DFT results

Formula & Symmetry & System & Theory & Remark & Result \\
\hline
antiferroelectric PbZrO$_{3}$ & - & vanadium dopant on a Pb site, on the 4h site with 8 O neighbours at a mean 2.73 Å & r²SCAN with HSE06 band edges & such peaks were too low in GaN; this method missed its lab check on levels & peak photon energy emitted if hole capture by the +1 charge state is radiative 0.83 eV \\
Ge$_{4}$SeS$_{3}$ & No. 2 & interstitial Si, an ordered alloy & r²SCAN+rVV10 with HSE06 band edges & a lower state may be missing; such peaks were too low in GaN & peak photon energy emitted if hole capture by the +1 charge state is radiative 0.46 eV \\
ZrSiO$_{4}$ & No. 141 & B dopant on an O site & r²SCAN with HSE06 band edges & such peaks were too low in GaN & peak photon energy emitted if hole capture by the +2 charge state is radiative 1.78 eV \\
BiSbTe3 & P2/m & Ti on Bi's site, an ordered alloy & r²SCAN+rVV10 with HSE06 band edges & an unsure finite-size correction; such peaks were too low in GaN; this method missed its lab check on levels & peak photon energy emitted if hole capture by the 0 charge state is radiative 0.22 eV \\